Computed values

At the MACE-MPA-0 (machine-learned potential) level, rhombohedral CoPt2Ni2 (R3m, #160) (remark: without LO-TO splitting) shows a highest optical phonon frequency at Γ of 251 cm^-1.
According to MACE-MPA-0 (machine-learned potential), AgCu7 (I4/mmm) (remark: without LO-TO splitting) has a highest optical phonon frequency at Γ of 223 cm^-1.
At the PET-OMat-S (machine-learned potential) level, tetragonal MnFe4Al3 (P4/mmm, #123) (remark: without LO-TO splitting) shows a highest optical phonon frequency at Γ of 356 cm^-1.
At the GGA-PBEsol level, rhombohedral V3Cr4 (R3m, #160) (remark: without LO-TO splitting) shows a highest optical phonon frequency at Γ of 330 cm^-1.
At the PET-OMAD-S (machine-learned potential) level, hexagonal CaMg6Zn6 (P6/mmm, #191) (remark: without LO-TO splitting) shows a highest optical phonon frequency at Γ of 270 cm^-1.
At the MACE-MPA-0+D3(BJ) (machine-learned potential) level, trigonal TlCdSbBr6 (P312, #149) (remark: without LO-TO splitting) shows a highest optical phonon frequency at Γ of 172 cm^-1.
According to PET-OMat-S (machine-learned potential), orthorhombic Ti2MoAl3 (Cmmm, #65) (remark: without LO-TO splitting) has a highest optical phonon frequency at Γ of 329 cm^-1.
According to PET-OMat-S (machine-learned potential), monoclinic Sc2MnFeCGe2 (Cm, #8) (remark: without LO-TO splitting) has a highest optical phonon frequency at Γ of 849 cm^-1.
According to PET-OMat-S (machine-learned potential), tetragonal Ti2CrRh (P4/mmm, #123) (remark: without LO-TO splitting) has a highest optical phonon frequency at Γ of 315 cm^-1.
At the GGA-PBEsol level, Zr2PdAl3 (P63/mmc) (remark: without LO-TO splitting) shows a highest optical phonon frequency at Γ of 445 cm^-1.
According to MACE-MPA-0 (machine-learned potential), Ni2AuIn2 (P4/mbm) (remark: without LO-TO splitting) has a highest optical phonon frequency at Γ of 195 cm^-1.
According to PET-OMat-S+D3(BJ) (machine-learned potential), monoclinic Cs2Ge3Te5 (C2/m, #12) (remark: without LO-TO splitting) has a highest optical phonon frequency at Γ of 206 cm^-1.
According to PET-OMat-S (machine-learned potential), CaNi2In2 (C2/m) (remark: without LO-TO splitting) has a highest optical phonon frequency at Γ of 232 cm^-1.
According to SevenNet-0 (machine-learned potential), orthorhombic Ta3V2Mo3 (Immm, #71) (remark: without LO-TO splitting) has a highest optical phonon frequency at Γ of 227 cm^-1.
According to GGA-PBEsol, hexagonal Ca3PdGa3Ge2 (P-62m, #189) (remark: without LO-TO splitting) has a highest optical phonon frequency at Γ of 245 cm^-1.
According to GGA-PBEsol, monoclinic Pt4Ni5 (C2/m, #12) (remark: without LO-TO splitting) has a highest optical phonon frequency at Γ of 235 cm^-1.